formula & space group & system & method & remark & highest-frequency Γ mode without LO–TO splitting [cm^-1] \\
\hline
BaHgSe2 & Amm2 & -1% uniaxial strain along [100] & r2SCAN & without LO-TO splitting & 236 \\